{"compound": "orthorhombic CrPdFe2Ni2", "space_group": "Imm2", "method": "PET-OMat-S (machine-learned potential)", "remark": "not the ground state; doubtful: the cell and its end members may not have kept one structure", "energy of mixing from CrPdNi4 and CrPdFe4 in the F-43m structure [meV/atom]": -7.779}